{"formula": "triclinic Ag6Cd2HgSn3S6Se6", "sg": "P1, No. 1", "xc": "HSE06", "ΔHf [eV/atom]": -0.38}
{"formula": "cubic Cs2TaBr6", "sg": "Fm-3m, No. 225", "xc": "HSE06", "remark": "doubtful: it includes the strain energy of another functional's geometry", "ΔHf [eV/atom]": -1.48}